[PBE0-D3(BJ) on r²SCAN+rVV10 geometries] SiO2 with an amorphous structure, one CO molecule, at one cell's bottleneck, in a ring of 9 Si and 9 O atoms, centred 2.56 Å from the nearest atom of the undisturbed glass, closest contact C to O 2.74 Å (remark: not checked against measurements; a learned potential made the glass): gas permeation barrier, taken as the maximum insertion energy along the easiest path through the glass with respect to the free gas = 0.00 eV, overall diffusion barrier along the optimal minimum-energy path (MEP) through the glass, referenced to the lowest-energy site = 0.31 eV